Computed values

With PBEsol, we obtain for Lu3Si5N9O in Pbcm a formation energy of -1.63 eV per atom. With SevenNet-0 (machine-learned potential), we obtain for full-Heusler Fe2TiGe a shear modulus (Hill average) of 46.43 GPa, a Young's modulus (Hill average) of 129.1 GPa, an elastic constant C11 of 234.2 GPa, an elastic constant C12 of 178.0 GPa, an elastic constant C44 of 65.07 GPa and a Poisson's ratio (Hill average) of 0.391. Calculations on Cu2PtFe in I-4m2 with HSE06 yield a density of states within about 0.2 eV of the Fermi level of 0.203 states/eV per atom, a spin polarisation near the Fermi level of -4.39 % and a largest spin moment on one atom of 3.469 μB. Calculations on Ca2CdPt4Ge3 in P-4m2 with MACE-MPA-0 (machine-learned potential) (remark: without LO-TO splitting) yield a highest zone-center phonon frequency of 226 cm⁻¹.